Calculated properties

Compound & Theory & Lowest-energy charge state for a mid-gap Fermi level [e] & Maximum stable defect charge q$_{max}$ [e] & Lower end of the range of stable charges [e] \\
\hline
an adatom of Re on free-standing monolayer 2H-MoS2 & dielectric-dependent range-separated hybrid r²SCAN & 0.00 & 1 & -1 \\
Mn adatom on a freestanding 2H-WSe$_2$ monolayer & DFT-HSE06 & 1 & 1 & 0.00 \\